Calculated properties

ScPt2Au [P4/mmm] / DFT (r2SCAN) / real part of the dielectric function at 633 nm: 22 / ε″(633 nm): 49